| compound | system | functional | Ru Bader charge (ground state) [e] | Q$_{Bader}$ of Ru (final state, incl. core-hole charge) [e] |
|---|---|---|---|---|
| pristine ruthenium (0001) substrate | surface Ru atom (bonded to 9 Ru, and to Ta of the adsorbate; level with the adsorbate-free surface's top heavy atom) beside intact adsorbed Ta(NtBu)(NEt2)3, surface coverage 0.63 nm⁻² | r2SCAN on r2SCAN+rVV10 geometries | -0.32 | -0.59 |